Crystal	Space group	Case	measured	Functional	Remark	Result
Ba6AuScHf2Ti2O18	P3m1, trigonal	-	-	r2SCAN meta-GGA	-	calculated density 7.02 g/cm3; cohesion energy 6.21 eV atom⁻¹
chlorine trifluoride (ClF3)	Pnma, orthorhombic	-	-	the RPA on formation and cohesion (on r2SCAN's orbitals)	-	E_f (RPA) -0.48 eV atom⁻¹; RPA cohesive energy 1.32 eV atom⁻¹
TiCr2Ir3	Pmma, orthorhombic	-	-	r2SCAN meta-GGA	-	calculated density 14.33 g/cm3; decomposition energy (negative if stable) 26 meV per atom; cohesion energy 6.00 eV atom⁻¹; DOS at the Fermi level 0.77 per eV per atom
Ti5Ge	P63/mmc, hexagonal	-	-	r2SCAN meta-GGA	the magnetic order is undecided	largest atomic magnetic moment 0.73 μB; spontaneous magnetization 0.00 T; spin polarization ratio at the Fermi energy (absolute value) 0.00 %
SrCu2O2	I41/amd, tetragonal	(100) face	-	r2SCAN meta-GGA	-	surface energy σ 0.7 J m⁻²
CoRh2	Pnma, orthorhombic	-	-	r2SCAN meta-GGA	-	largest atomic magnetic moment 2.24 μB; spontaneous magnetization 0.95 T; spin polarization ratio at the Fermi energy (absolute value) 9 %; magnetic energy difference ΔE = E_other − EFM (lowest-energy other order) 21 meV per magnetic atom
Be7B2C3	P63mc	-	-	r2SCANh	-	calculated min. direct gap 1.61 eV; calculated density 2.41 g/cm3
TaSn	Pnma, orthorhombic	-	-	r2SCAN meta-GGA	-	formation energy per atom 0.2 eV atom⁻¹
Ta4Si3	P4/mbm, tetragonal	-	-	r2SCAN meta-GGA	-	calculated density 12.37 g/cm3; decomposition energy (negative if stable) 121 meV per atom; cohesion energy 7.06 eV atom⁻¹; DOS at the Fermi level 0.36 per eV per atom
Ru2AgP3	P21/m, monoclinic	spin polarisation off	-	r2SCAN+rVV10	-	formation energy per atom -0.5 eV atom⁻¹
Sc2Cr3O12	P-3	-	-	HSE06 hybrid DFT	-	calculated energy gap 0.0 eV
Gd2MgO4	Fd-3m, cubic	-	-	r2SCAN meta-GGA	-	cell volume per atom 15 Å^3/atom
Zn2Sc2S5	Cc, monoclinic	-	-	r2SCAN+rVV10	-	formation energy per atom -1.6 eV atom⁻¹
Li2Ru2Ge2B	I4/mmm, tetragonal	-	-	r2SCAN meta-GGA	-	cell volume per atom 15 Å^3/atom
Ca3P2	R-3c	-	-	diffusion Monte Carlo on cohesion (with LDA's fixed nodes, against r2SCAN)	-	cohesive energy correction ΔE_coh from diffusion quantum Monte Carlo -0.21 eV atom⁻¹
ZnPtO2	Pc, monoclinic	-	-	r2SCAN meta-GGA	-	formation energy per atom -1.0 eV atom⁻¹
Bi2GeSe4	R-3m, rhombohedral	-	-	r2SCAN+rVV10	-	calculated density 7.08 g/cm3; decomposition energy (negative if stable) 27 meV per atom; cohesion energy 3.21 eV atom⁻¹
AlTe2I	I212121	-	-	r2SCAN meta-GGA	-	cell volume per atom 40 Å^3/atom
Cr2MoO6	Pbcn, orthorhombic	-	-	r2SCAN meta-GGA	-	cell volume per atom 10 Å^3/atom
Hf2Nb2C3	C2/m, monoclinic	-	-	r2SCAN+DMFT at 600 K with a fixed double counting	-	proportion of states on the magnetic ions at the poorer edge of the DMFT band gap, defined as 0 if the gap is absent or set by a broad band 0.00 %
TaOs8C	Cmcm, orthorhombic	(100) face	-	r2SCAN meta-GGA	-	surface energy σ 2.9 J m⁻²
WCr3Pt4	C2/m	-	-	r2SCAN meta-GGA	-	shear modulus 79 GPa; Young's modulus 209 GPa
Zr2Nb2C3	C2/m	-	-	r2SCAN meta-GGA	-	cell volume per atom 14 Å^3/atom
Al4TaNb3O16	P2, monoclinic	-	-	r2SCAN meta-GGA	-	bulk modulus 222 GPa
Sr2ZrSe4	Pbam	-	-	r2SCAN meta-GGA	-	calculated density 4.83 g/cm3; decomposition energy (negative if stable) 35 meV per atom; cohesion energy 4.77 eV atom⁻¹
CsCl-type strontia	-	-	-	DD-r2SCANH with spin-orbit coupling	-	DD-r2SCANH minimum direct gap minus fundamental gap 0.03 eV
Mn13Pd7Ga	I4mm	-	-	r2SCAN meta-GGA	-	cell volume per atom 15 Å^3/atom
Ta2Ni8Cu2Zn5Al3	P-6m2, hexagonal	-	-	r2SCAN meta-GGA	-	calculated density 8.91 g/cm3; decomposition energy (negative if stable) 71 meV per atom; cohesion energy 4.25 eV atom⁻¹; DOS at the Fermi level 0.50 per eV per atom
Mn2(CN2)N	P-4m2	-	-	r2SCAN+rVV10	not an altermagnet	current spin polarization along the optimal direction 0.00 %
Cu2Mo2S5	P21/c	-	-	r2SCAN+rVV10	-	total magnetic moment per atom 0.0 μB/atom
manganese monoxide (MnO)	P4/nmm, tetragonal	-	MnO (Fm-3m): ordered moment = 4.58 μB (for Mn)	r2SCAN+U+rVV10	-	largest atomic magnetic moment 4.04 μB; spontaneous magnetization 0.00 T; magnetic energy difference ΔE = E_other − EFM (lowest-energy other order) -215.8 meV per magnetic atom
Ca5CAs2	P21/m, monoclinic	-	-	r2SCAN meta-GGA	-	cell volume per atom 26 Å^3/atom